DFT results

| formula | system | theory | remark | result |
|---|---|---|---|---|
| amorphous HfO2 with 6.7 OH/nm² | reaction O-H* + Hf(NMe2)4 → O-Hf(NMe2)3* + HNMe2 (Hf(NMe2)4 = tetrakis(dimethylamido)hafnium) at a full inhibitor layer of trichloro(propyl)silane (bound by Si(nPr)Cl3 + H* → SiC3H7Cl2* + HCl; 2.5 per nm²), 1.19 nm² cell, gas at 10 Pa | transition-state theory on optB88-vdW//r2SCAN+rVV10 | not checked against measurements; a higher saddle may lie on the way; a surface atom is drawn up, over an unknown barrier; an unconfirmed saddle; one patch of a glass that a learned potential made; other bonds change too; the separated products may be too high; with estimated vibrations | log10 of the net turnover frequency in s⁻¹ at 150 °C, neglecting competing reactions -16.2; log10 of the net turnover frequency in s⁻¹ at 250 °C, neglecting competing reactions -14.4; log10 of the net turnover frequency in s⁻¹ at 350 °C, neglecting competing reactions -13.1 |
| bare ruthenium(0001) | reaction [C2H3O2]* + Ru(PhEt)(Et-chd) → [C2H3O2]Ru(PhEt)* + Et-chd (Ru(PhEt)(Et-chd) = (1-ethyl-1,4-cyclohexadiene)(ethylbenzene)ruthenium) at a full inhibitor layer of acetic acid (bound by AcOH → C2H3O2* + ½ H2; 7.6 per nm²), 1.57 nm² cell, gas at 10 Pa | transition-state theory on optB88-vdW//r2SCAN+rVV10 | not checked against measurements; a higher saddle may lie on the way; from a constrained structure, not a true saddle; with estimated vibrations | log10 of the net turnover frequency in s⁻¹ at 150 °C, neglecting competing reactions -30.8; log10 of the net turnover frequency in s⁻¹ at 250 °C, neglecting competing reactions -25.0; log10 of the net turnover frequency in s⁻¹ at 350 °C, neglecting competing reactions -21.0 |
| methyl-functionalized amorphous SiO2 (model of SiOCH) with 2.8 Si-CH3/nm² and 1.4 OH/nm² | reaction [CO2]H* + RuO4 → [CO2]ORuO2(OH)* at a full inhibitor layer of HCOOH (bound by HCOOH + OH* → CHO2* + H2O; 1.4 per nm²), less one molecule per cell,, 1.45 nm² cell, gas at 10 Pa | transition-state theory on optB88-vdW//r2SCAN+rVV10 | not checked against measurements; one patch of a glass that a learned potential made; the slab may have a lower form; with estimated vibrations | log10 of the net turnover frequency in s⁻¹ at 150 °C, neglecting competing reactions -2.0; log10 of the net turnover frequency in s⁻¹ at 250 °C, neglecting competing reactions -1.5; log10 of the net turnover frequency in s⁻¹ at 350 °C, neglecting competing reactions -1.2 |
| amorphous Si3N4 surface with 4.3 NH2 nm⁻² and 4.3 NH nm⁻² | reaction N-H* + SiH3(NiPr2) → N-SiH2(NiPr2)* + H2 (SiH3(NiPr2) = (diisopropylamino)silane), 1.16 nm² cell, gas at 10 Pa | transition-state theory on HSE06-D3(BJ)//r2SCAN+rVV10 | r2SCAN+rVV10 missed its lab check on sticking probabilities; a lower path may exist; its edge-sharing tetrahedra may be unusually reactive; one patch of a glass that a learned potential made; the slab has a lower form; with estimated vibrations | log10 of the net turnover frequency in s⁻¹ at 150 °C, neglecting competing reactions -8.9; log10 of the net turnover frequency in s⁻¹ at 250 °C, neglecting competing reactions -7.8; log10 of the net turnover frequency in s⁻¹ at 350 °C, neglecting competing reactions -7.0; log10 of the net turnover frequency in s⁻¹ at 450 °C, neglecting competing reactions -6.4 |
| bare TiN(100) | reaction [C4H4N]* + Ru(EtCp)2 → EtCp* + [C4H4N]Ru(EtCp)* (Ru(EtCp)2 = bis(ethylcyclopentadienyl)ruthenium) at a full inhibitor layer of pyrrole (bound by pyrrole → C4H4N* + ½ H2; 3.9 per nm²), 1.78 nm² cell, gas at 10 Pa | transition-state theory on rev-vdW-DF2//r2SCAN+rVV10 | not checked against measurements; from a constrained structure, not a true saddle; the constraint may raise the top; the product can fall back, so it assumes a further step that takes 1 s; with estimated vibrations | log10 of the net turnover frequency in s⁻¹ at 150 °C, neglecting competing reactions -34.1; log10 of the net turnover frequency in s⁻¹ at 250 °C, neglecting competing reactions -30.2; log10 of the net turnover frequency in s⁻¹ at 350 °C, neglecting competing reactions -27.6 |
| bare W(110) | reaction HfCp(NMe2)3 → Hf(C5H5)(NMe2)2* + NMe2* (HfCp(NMe2)3 = (cyclopentadienyl)tris(dimethylamido)hafnium) at a full inhibitor layer of HCOOH (bound by HCOOH → CHO2* + ½ H2; 7.4 per nm²), less one molecule per cell,, 1.48 nm² cell, gas at 10 Pa | transition-state theory on rev-vdW-DF2//r2SCAN+rVV10 | not checked against measurements; from a constrained structure, not a true saddle; the final products' energy is unknown; the inhibitors move aside, over an unknown barrier; with estimated vibrations | log10 of the net turnover frequency in s⁻¹ at 150 °C, neglecting competing reactions -41.9; log10 of the net turnover frequency in s⁻¹ at 250 °C, neglecting competing reactions -35.2; log10 of the net turnover frequency in s⁻¹ at 350 °C, neglecting competing reactions -30.7 |
| monoclinic ZrO2(-111), hydroxylated (4.5 bridging OH per nm²) | reaction Ru(tmm)(CO)3 → Ru(tmm)(CO)2* + CO (Ru(tmm)(CO)3 = tricarbonyl(trimethylenemethane)ruthenium), 1.33 nm² cell, gas at 10 Pa | transition-state theory on rev-vdW-DF2//r2SCAN+rVV10 | this method missed its lab check on sticking probabilities | log10 of the net turnover frequency in s⁻¹ at 150 °C, neglecting competing reactions -12.5; log10 of the net turnover frequency in s⁻¹ at 250 °C, neglecting competing reactions -10.3; log10 of the net turnover frequency in s⁻¹ at 350 °C, neglecting competing reactions -8.8; log10 of the net turnover frequency in s⁻¹ at 450 °C, neglecting competing reactions -7.6 |
| amorphous Al2O3 with 7.2 OH/nm² | reaction [C4H10N]* + MoO2Cl2 → Cl* + [C4H10N]MoO2Cl* at a full inhibitor layer of butylamine (bound by BuNH2 + OH* → C4H10N* + H2O; 3.6 per nm²), less one molecule per cell,, 1.11 nm² cell, gas at 10 Pa | transition-state theory on r2SCAN+rVV10 | not checked against measurements; an unconfirmed saddle; one patch of a glass that a learned potential made; other bonds change too; the product can fall back, so it assumes a further step that takes 1 s; the slab has a lower form; with estimated vibrations | log10 of the net turnover frequency in s⁻¹ at 250 °C, neglecting competing reactions -1.3; log10 of the net turnover frequency in s⁻¹ at 400 °C, neglecting competing reactions -1.2; log10 of the net turnover frequency in s⁻¹ at 550 °C, neglecting competing reactions -2.9 |
| hydroxylated wurtzite ZnO(0001), with 5.6 bridging OH per nm² | reaction O-H* + Hf(NMe2)4 → O-Hf(NMe2)3* + HNMe2 (Hf(NMe2)4 = tetrakis(dimethylamido)hafnium), 1.08 nm² cell, gas at 10 Pa | transition-state theory on rev-vdW-DF2//r2SCAN+rVV10 | this method missed its lab check on sticking probabilities; crowded by its periodic images; includes a rearrangement of the surface; the polar slab has an unscreened field | log10 of the net turnover frequency in s⁻¹ at 150 °C, neglecting competing reactions 4.1; log10 of the net turnover frequency in s⁻¹ at 250 °C, neglecting competing reactions 4.1; log10 of the net turnover frequency in s⁻¹ at 350 °C, neglecting competing reactions 4.0; log10 of the net turnover frequency in s⁻¹ at 450 °C, neglecting competing reactions 4.0 |
| bare copper(111) | reaction C4H9S* + H2 → BuSH + H* at a full inhibitor layer of butanethiol (bound by BuSH → C4H9S* + ½ H2; 6.1 per nm²), 1.48 nm² cell, gas at 10 Pa | transition-state theory on r2SCAN+rVV10 | this method missed its lab check on layers' densities and losses; a higher saddle may lie on the way | log10 of the net turnover frequency in s⁻¹ at 150 °C, neglecting competing reactions -12.1; log10 of the net turnover frequency in s⁻¹ at 250 °C, neglecting competing reactions -8.4; log10 of the net turnover frequency in s⁻¹ at 350 °C, neglecting competing reactions -6.2; log10 of the net turnover frequency in s⁻¹ at 450 °C, neglecting competing reactions -4.8 |
| amorphous TiO2 with 4.1 OH/nm² | reaction O-H* + Ru(EtCp)2 → O-Ru(EtCp)* + EtCpH (Ru(EtCp)2 = bis(ethylcyclopentadienyl)ruthenium) at a full inhibitor layer of aniline (bound by aniline + OH* → C6H6N* + H2O; 2.7 per nm²), less one molecule per cell,, 1.46 nm² cell, gas at 10 Pa | transition-state theory on r2SCAN+rVV10 | not checked against measurements; an unconfirmed saddle; one patch of a glass that a learned potential made; the separated products may be too high; with estimated vibrations | log10 of the net turnover frequency in s⁻¹ at 150 °C, neglecting competing reactions -11.2; log10 of the net turnover frequency in s⁻¹ at 250 °C, neglecting competing reactions -9.1; log10 of the net turnover frequency in s⁻¹ at 350 °C, neglecting competing reactions -7.7 |
| bare molybdenum(110) | reaction Mo(CO)6 → Mo(CO)5* + CO* at a full inhibitor layer of C6H6 (bound by C6H6 → C6H5* + ½ H2; 2.6 per nm²), 1.54 nm² cell, gas at 10 Pa | transition-state theory on optB88-vdW//r2SCAN+rVV10 | not checked against measurements; from a constrained structure, not a true saddle; the inhibitors move aside, over an unknown barrier; the rate leaves out the wait in a deeper state, so may be far too fast; the top may be a constrained point on the way into the layer; with estimated vibrations | log10 of the net turnover frequency in s⁻¹ at 150 °C, neglecting competing reactions -2.6; log10 of the net turnover frequency in s⁻¹ at 250 °C, neglecting competing reactions -2.5; log10 of the net turnover frequency in s⁻¹ at 350 °C, neglecting competing reactions -2.3 |
| H-terminated Si(100)-(2×1), one H per surface dimer atom | reaction BuPO3H2 → O2P(OH)Bu* + H* (by O-H scission, opening one of the surface's Si-Si bonds; BuPO3H2 = butylphosphonic acid), 1.18 nm² cell, gas at 10 Pa | transition-state theory on ωB97M-V//r2SCAN+rVV10 | r2SCAN+rVV10 missed its lab check on sticking probabilities; a lower path may exist; the product can fall back, so it assumes a further step that takes 1 s; with estimated vibrations | log10 of the net turnover frequency in s⁻¹ at 150 °C, neglecting competing reactions -7.4; log10 of the net turnover frequency in s⁻¹ at 250 °C, neglecting competing reactions -6.5; log10 of the net turnover frequency in s⁻¹ at 350 °C, neglecting competing reactions -5.9; log10 of the net turnover frequency in s⁻¹ at 450 °C, neglecting competing reactions -6.6 |
| amorphous Ta2O5 with 4.7 OH/nm² | reaction [C2H5O]* + MoO2Cl2 → Cl* + [C2H5O]MoO2Cl at a full inhibitor layer of ethanol (bound by EtOH + OH* → C2H5O* + H2O; 4.7 per nm²), less one molecule per cell,, 1.27 nm² cell, gas at 10 Pa | transition-state theory on rev-vdW-DF2//r2SCAN+rVV10 | not checked against measurements; in the adsorbed product the ligand only bridges to the surface; no saddle was found; one patch of a glass that a learned potential made; the products lie above the transition state; the slab has a lower form; with estimated vibrations | log10 of the net turnover frequency in s⁻¹ at 250 °C, neglecting competing reactions 3.8; log10 of the net turnover frequency in s⁻¹ at 400 °C, neglecting competing reactions 2.9; log10 of the net turnover frequency in s⁻¹ at 550 °C, neglecting competing reactions 2.2 |